Calculated properties

Na2Si2O5 in non-crystalline form, reaction Si-O + H2O → Si-OH + H-O of one molecule with one Si-O bond, at one 1.58 Å bond picked as typical, with the attacked Si bonded to 4 O, and the leaving O to 1 Si and 3 Na at angles of 92°, 108° and 132° to the bond; r2SCAN+rVV10 (remark: this method missed its lab check on reaction energies; a learned potential made the glass; other bonds change too; the search is unsure in glasses with a metal; the attacked bond doesn't fully break); energy change on reaction, starting from the free gas and the gas-free glass (negative when favoured): -0.03 eV
reaction [NbOCl2(OH)2(H2O)]⁻(aq) ⇌ [NbOCl2(OH)3]²⁻(aq) + H⁺(aq); PBE0-D3(BJ)/SMD//B3LYP-D4 with 12 explicit outer waters (remark: the same calculation in ωB97M-V/SMD missed its lab check; the method's mean absolute error on like measurements is 2.2 log units); −log₁₀ Ka (T = 25 °C): 1.8
the reaction N2H4* → NH2NH* + H* on Ru(0001) precovered with 1.9 (Cp) per nm², 1.59 nm² cell; harmonic transition-state theory on r2SCAN+rVV10//rev-vdW-DF2 (remark: the same calculation in rev-vdW-DF2 missed its lab check on clean surfaces' barriers); 200 °C forward rate constant, log10(k/s⁻¹): 6.3; 300 °C forward rate constant, log10(k/s⁻¹): 7.6; 400 °C forward rate constant, log10(k/s⁻¹): 8.5; log10(k_rev/s⁻¹) at 300 °C, per site at unit coverages: -1.0
interstitial F at the metastable form of the coincidence interface of RuAl(110) with O-terminated α-quartz SiO2(0001), one solute atom per 1.26 nm², matched at 10:6 surface cells, rotated by 0°, SiO2 strained by 1.1% and -1%; DFT-r2SCAN (remark: this method missed its lab check; an idealized interface, with no sites tried inside the SiO2; the partner has distorted; the clean interface may be only metastable; may not be fully relaxed; the host has moments that may be an artifact; the interface was relaxed in a higher electronic state; the conductor would break within itself first; the fracture surfaces are metastable; the bare oxygen-rich face may have a lower form); Rice-Wang change in work of separation per solute atom, solute on the RuAl fracture surface (negative if embrittling): -0.69 eV; change in Griffith work of interfacial separation due to the solute, per unit area, solute on the RuAl free surface after cleavage: -0.09 J/m^2
the gas-phase abstraction NiCl2 + CH3 → NiCl + CH3Cl; r2SCAN-D4//ωB97X-D3(BJ) (remark: the same calculation in ωB97M-V missed its lab check on transition metals' reaction enthalpies); enthalpy change of the reaction at 298 K: 66.5 kJ/mol
BN in F-43m, Cr on B's site, in its lowest form at each charge; DD-r2SCAN (remark: not checked against measurements); transition level ε(−/0) measured from the VBM: 4.78 eV; pressure dependence of the (0/-1) level above EV, d(ET − EV)/dP: 9 meV/GPa; linear pressure coefficient of E_CBM − ε(0/-1): -6 meV/GPa
Au_4/β-Si3N4(0001) (bare surface), lowest flat-lying form; r2SCAN+rVV10 (remark: the surface is metastable, as it has a lower form; the flat form isn't level); min. d(Au–Au), intracluster: 2.65 angstrom; minimum distance to surface N atoms: 2.10 angstrom; overall charge state of the cluster from Bader charge analysis: -0.80 e; net Hirshfeld spin moment of the cluster: 0.0 μ_B; metal–support adhesion energy of the whole cluster, with the free cluster held in its adsorbed shape (positive if bound): 9.02 eV
He + Sn system (two neutral atoms in free space), lowest electronic state found, spin-unrestricted; scalar-relativistic r2SCAN; expectation value of S² at a separation of 0.1 Å: 2.01; expectation value of S² at a separation of 0.125 Å: 2.01; expectation value of S² at a separation of 0.15 Å: 2.01; expectation value of S² at a separation of 0.2 Å: 2.01; expectation value of S² at a separation of 0.25 Å: 2.01; expectation value of S² at a separation of 0.3 Å: 2.01
Cu substituting for Al at the Σ5 (210)[001] symmetric tilt grain boundary in L12 Al3Sc, 0.89 solute atoms per nm²; DFT-r2SCAN; minimum Cu-Al distance: 2.44 angstrom; minimum Cu-Sc distance: 3.07 angstrom; segregation-induced normal expansion of the grain boundary, relative to the undecorated boundary: -0.07 angstrom
benzene adsorbed on bare cubic TaN(100), distorted, coverage 0.65 per nm², intact; vdW-DF2 (remark: the thin slab distorts; the surface is metastable, as it has a lower form); shortest C-Ta bond length between adsorbate and surface: 2.37 angstrom
CH3C(CH)CH* → CH3CCH* + CH* on Al/Ni-terminated NiAl(110); harmonic transition-state theory on r2SCAN+rVV10//rev-vdW-DF2 (remark: the same calculation in rev-vdW-DF2 missed its lab check on barriers); 200 °C forward rate constant, log10(k/s⁻¹): 2.9; 300 °C forward rate constant, log10(k/s⁻¹): 4.6; 400 °C forward rate constant, log10(k/s⁻¹): 5.8; log10(k_rev/s⁻¹) at 300 °C, per site at unit coverages: 4.6
ZnInGaO4 (indium gallium zinc oxide) in R3m, substitutional Sn impurity at the Zn site, ordered model, charge +2, no free-carrier scattering, 1e20 defects/cm³, averaged over directions; HSE06 (partly with r2SCAN force constants) + T-matrix and Boltzmann transport (remark: the same calculation in r2SCAN missed its lab check on dopants that give free carriers; the real, disordered material conducts heat much less well); phonon thermal conductivity at 300 K with the defect's mass mismatch but unchanged force constants: 22.9 W/mK
CuAl2 in I4/mcm, Rh on Cu's site; RPBE + defect scattering theory (remark: not checked against measurements); Tr(Δρ0)/(3c) (c → 0): 3.11 μΩ cm per at.%
gaseous SbMe2(NHMe), name: dimethyl(methylamido)antimony; ωB97X-D3(BJ); Hirshfeld charge on Sb: 0.33 e; least positive methyl ligand charge (Hirshfeld): -0.10 e; maximum Hirshfeld charge on a single methyl ligand: -0.09 e; Hirshfeld charge on the methylamido ligand: -0.15 e
monoclinic HfO2 in P21/c, Sn on Hf's site next to interstitial H, charge 0, spin 1/2, about C1 symmetry, nucleus: O with 2 Hf at 2.02 to 2.10 Å and 1 Sn at 2.05 Å, 2.05 Å from the atom with the most spin; r2SCAN on HSE06 geometries (remark: this charge is never the stable one); ¹⁷O quadrupole coupling constant: -2.11 MHz; net spin within the atom's Voronoi cell: 0.068 electrons
AlMeCl2 adsorbed on Si(100)-(2×1), with one OH and one H on each dimer, and every OH on the same side of the row, coverage 0.85 per nm², intact; HSE06-D3//r2SCAN+rVV10 (remark: not checked against measurements; counts from the monomer, though the vapour can be largely dimers); electronic adsorption energy ΔE_ads, exothermic negative: -1.88 eV
the reaction B2* → 2 B* on Si-terminated C54-TiSi2(111); rev-vdW-DF2 (remark: not checked against measurements; the surface itself rearranges); reaction energy at infinite separation of the adsorbed species: 0.24 eV
4H-silicon carbide, Si interstitial, net spin 1 μB at charge +3 and 0 μB at charge +2; DFT-r2SCAN (remark: one charge is never the lowest (negative U); such values missed their lab check); relaxation energy in charge state +3, from the equilibrium geometry of charge state +2: 0.36 eV; mean number of phonons emitted (Huang–Rhys factor) on relaxing in charge state +3 from the charge +2 geometry: 4.6; effective mode energy in charge state +3, one-dimensional +3/+2 configuration coordinate: 70 meV; relaxation energy in charge state +2, from the equilibrium geometry of charge state +3: 0.33 eV; mean number of phonons emitted (Huang–Rhys factor) on relaxing in charge state +2 from the charge +3 geometry: 4.3; effective mode energy in charge state +2, one-dimensional +3/+2 configuration coordinate: 68 meV
ZrCuGeAs in P4/nmm, r2SCAN structure; LAK; ballistic conductance per unit area across the (001) plane: 0.112 ×10¹⁵ S/m²; ballistic conductance per unit area across the (100) plane: 0.247 ×10¹⁵ S/m²; ballistic conductance per unit area across the (110) plane: 0.213 ×10¹⁵ S/m²; ballistic conductance per unit area across the (101) plane: 0.235 ×10¹⁵ S/m²; ballistic conductance per unit area across the (111) plane: 0.209 ×10¹⁵ S/m²
amorphous Ga-Zn oxide (Ga:Zn = 5:1), O atom (neighbours Ga at 1.87 Å (which has 4 O), Ga at 1.88 Å (4 O), Zn at 2.01 Å (5 O); H at 2.16 Å; 2.16 Å from the defect) at interstitial H (charge 0; as H on metal; nearest metals Zn at 1.9 Å, Ga at 1.9 Å, Ga at 2.2 Å, Ga at 2.9 Å and Zn at 2.9 Å); HSE06 on r2SCAN geometries (remark: a learned potential made the glass; this form is never the stable one in HSE06); s-projected atomic spin population (PAW sphere): 0.003 electrons; atomic p spin population (PAW sphere): 0.079 electrons
loss of one CH3CH(CH2)CH3 ligand from Al(CH3CH(CH2)CH3)3Cl* to form Al(CH3CH(CH2)CH3)2Cl* + CH3CH(CH2)CH3* on the aluminum/iridium-terminated IrAl(110) facet; harmonic transition-state theory on RPBE//rev-vdW-DF2 (remark: a bond is so stretched that an adsorbate may be little more than its pieces; the path may not begin at the reactant's pose; DFT didn't follow the whole path); 200 °C forward rate constant, log10(k/s⁻¹): 10.3; 300 °C forward rate constant, log10(k/s⁻¹): 10.8; 400 °C forward rate constant, log10(k/s⁻¹): 11.1
amorphous Ga-Zn mixed oxide with a molar Ga-to-Zn ratio of 1:1, Ga atom (neighbours O at 1.81, 1.84, 1.84 and 1.85 Å; nearest metal Ga at 2.97 Å; 3.82 Å from the defect) at an O vacancy (charge +1; the missing O was bonded to 2 Ga and 1 Zn; nearest metals Ga at 1.8 Å, Ga at 1.9 Å, Zn at 2.6 Å, Ga at 3.5 Å and Ga at 3.8 Å); LAK on r2SCAN geometries (remark: a learned potential made the glass; this form is never the stable one in HSE06); s-projected atomic spin population (PAW sphere): -0.001 electrons; atomic p spin population (PAW sphere): -0.002 electrons; nd↑ − nd↓ in the atom's PAW sphere: 0.002 electrons
SiO2 (amorphous, free surface OH: 1.4 nm⁻²), etch step (*O)2SiF2 + Cl2(g) → (*O)SiClF2 + *OCl (Cl2 breaking the Si-O back bond; once the site has reacted with 1 HF), at the Si that starts bonded to F at 1.58, F at 1.58, O at 1.59 and O at 1.60 Å, whose 1.59 Å bond breaks, 1.45 nm² cell; r2SCAN+rVV10 (remark: one patch of a glass that a learned potential made; one site of one small amorphous model; the surface is metastable, as it has a lower form); Si-Cl distance at the transition state (a bond that the reaction forms): 2.82 Å; O-Cl distance at the transition state (a bond that the reaction forms): 1.89 Å; TS bond distance of the Cl–Cl bond cleaved in the reaction: 2.29 angstrom; silicon–oxygen separation in the transition state for the bond that breaks: 2.93 angstrom
reaction MoCp(CO)2(NO)(g) + 2 O2(g) → Mo(s) + 7 CO(g) + 5/2 H2(g) + 1/2 N2(g); CCSD(T) with measured sublimation enthalpies; reaction enthalpy at 298 K: -6.05 eV
ZrO2:Y (Pca2₁, 6.25% cation-site substitution, 1.56% of O sites vacant for charge balance), (001) film at -2% biaxial strain, one quasi-random Zr30Y2O63 cell, uniform polarization reversal through the tetragonal structure; DFT-PBEsol (remark: not checked against measurements); energy barrier to polarisation reversal, ΔEb: 29.6 meV per formula unit; energy of the polarization-reversed state with respect to the starting state, for a fixed dopant arrangement: 15.1 meV per formula unit; switched charge density along c divided by two (Ps): 54.0 μC/cm²
[TaF(OH)4(H2O)](aq) + HF(aq) = [TaF2(OH)3(H2O)](aq) + H2O; ωB97M-V/C-PCM//B3LYP-D4 with no outer waters (remark: not checked against measurements, and ωB97M-V/SMD's mean absolute error on binding constants is 8.1 log units); log10 equilibrium constant (25 °C): 9.4
the gas-phase reaction AsH2(NEt2) → AsH2(NHEt) + C2H4; r2SCAN-D4//PBE0-D3(BJ) (remark: not checked against measurements); one-step enthalpic barrier at 298 K: 249.7 kJ/mol
monoclinic (P21/c) ZrO2 with Ca on 3.12% of the cation sites and compensating vacancies on 1.56% of the O sites, clamped to the polar phase's (001) plane at +1% biaxial strain, in its own lowest orientation, one quasi-random Zr31CaO63 cell; HSE06 on r2SCAN+rVV10 geometries (remark: not checked against measurements); total energy relative to the ferroelectric orthorhombic (Pca2_1) film: -52.0 meV per formula unit
diamond-cubic germanium in Fd-3m, defect pair of a H interstitial defect and substitutional P, at the measured lattice, charge 0, C3v symmetry, local vibrational mode: the 2nd highest of 4, a bend or wag of H across its bond to Ge, 2-fold degenerate; RPBE (remark: the structure may be metastable in r2SCAN); harmonic frequency calculated in the 64-atom host supercell with one k-point: 691 cm^-1
W + Bi system (two neutral atoms in free space), lowest electronic state found, relative to the separate atoms; scalar-relativistic r2SCAN (remark: not checked against measurements; lacks spin-orbit coupling, which matters here); interaction energy at a separation of 2 Å: 2.833 eV; interaction energy at a separation of 2.2 Å: -0.789 eV; interaction energy at a separation of 2.4 Å: -2.069 eV
amorphous In-Zn mixed oxide with a molar In-to-Zn ratio of 1:5, O atom (bonded to 1 In and 3 Zn; 2.57 Å from the defect) at an O vacancy holding one H (charge +1; as H on metal; the missing O was bonded to 1 In and 3 Zn; nearest metals Zn at 1.9 Å, Zn at 2.0 Å, In at 2.4 Å, Zn at 2.8 Å and Zn at 3.1 Å); DFT-r2SCAN (remark: such values missed their lab check; a learned potential made the glass; the sign means little, as η is near 1); ¹⁷O NMR quadrupolar coupling parameter C_Q: -2.54 MHz; electric field gradient asymmetry parameter: 1
the gas-phase ion-pair formation e⁻ + POF3 → PF3⁺ + O⁻ + e⁻; r2SCAN-D4//ωB97X-D3(BJ) (remark: not checked against measurements); thermodynamic threshold (T = 0 K): 15.21 eV